PBE gives Hg₄S₂SeTe (No. 1) (ordered, space group Cm, 54% unlike pairs) a volume of 30.8 Å³/atom.

AM05 predicts that YTi₂Si₂Sb (No. 99) (external pressure of 2 GPa) has a density of states within about 0.2 eV of the Fermi level of 0.884 states/eV per atom.

PBE gives MgSnSe₂ (No. 123) a lattice constant a of 4.123 Å, a lattice constant c of 5.825 Å, a density of 5.048 g/cm³ and a mean distance to the nearest neighbour of 2.913 Å.

LDA+U predicts that TiSi2O6 (C2) has a calculated smallest direct gap of 4.498 eV.